rhombohedral Li2TaNbO6 (space group R3, #146), Pd-on-Li substitution (site 2 of 2), sublattice concentration 1/8; HSEsol (remark: doubtful); computed widest gap near the Fermi level 2.057 eV